We ran r2SCAN+rVV10 on the band of the bend of CH bonded to two C and Hf (mixed with the C-C stretch of CH bonded to two C and Hf; the 3rd highest in wavenumber of 5 such; 8 modes per cell) at the reacting site after the step O-Hf(C5H5)2Cl* + H2O → O-Hf(C5H5)2(OH)* + HCl (earlier: HfCp2Cl2 binds at O-H and loses Cl as HCl) on α-cristobalite SiO2(101) with a single-silanol density of 4.9 nm⁻² (in-plane cell area of 1.6 nm²) (remark: the product may have lower forms) and found that its relative weight of the specified vibration in the band is 64 %.